transition-state theory on RPBE//r2SCAN+rVV10 gives the reaction O-InMe(dmp)* + NH3 → O-In(NH2)(dmp)* + CH4 (co-reactant's ligand exchange; following O-H* + InMe2(dmp) → O-InMe(dmp)* + CH4; the grafted In is bonded to one O of the surface; dmp = 3-dimethylaminopropyl) on hydroxylated α-cristobalite SiO2(101) (single silanols, 4.9 OH/nm²) (1.63 nm² cell) (remark: r2SCAN+rVV10 missed its lab check on barriers; a higher saddle may lie on the way) a decadic logarithm of the unimolecular rate constant (s⁻¹) for reaction of the adsorbed complex at 300 °C of 1.5 and a decadic logarithm of the unimolecular rate constant (s⁻¹) for reaction of the adsorbed complex at 400 °C of 3.0.